Calculated properties

formula	symmetry	case	theory	remark	substitution energy [eV]
cubic ordered Hg0.25Zn0.75S	P-43m, #215	Cd atom occupying a Hg lattice site, 1-in-4 replacement	r2SCAN+D3(BJ)-ATM+SOC	-	-1.10
Zr3TaCr8	Cm	Mo substituting for Zr (next to 12 Cr, 3 Ta and 1 Zr), 1 in 9	PET-OMat-S (machine-learned potential)	-	0.36
Y2V2O7	Fd-3m	Sc substituting for V, 1 in 8	r2SCAN	-	-2.22
Sn5S8Se2	P-3m1	As substituting for S (site 3 of 4), 1 in 24	LDA	doubtful: it includes the strain energy of another functional's geometry	2.02
CsCl-type IrAl	-	Ga atom occupying an Ir lattice site, 1-in-16 replacement	PBEsol	-	2.52
Zn3Ga2Ge3N8	Cmm2	Bi substituting for Ge (site 2 of 2), 1 in 6	PET-OMat-S (machine-learned potential)	-	3.77
monoclinic In3PAs2	Pm, #6	Ge atom occupying a P lattice site (site 1 of 2), 1-in-4 replacement	PET-OMat-S (machine-learned potential)	-	1.10
bixbyite In2O3	Ia-3, #206	Bi atom occupying an In lattice site (site 1 of 2), 1-in-16 replacement	vdW-DF2	doubtful: it includes the strain energy of another functional's geometry	1.01